Task: estimate the HSE06 hybrid DFT result for an O interstitial (Oᵢ) in α-quartz SiO₂ [P3₂21, #154] (charge +1, spin 1/2, about C1 symmetry, nucleus: O with 1 O at 1.31 Å and 1 Si at 1.78 Å, with the most spin).
Answer: local p-channel spin population (PAW-sphere projection) 0.397 electrons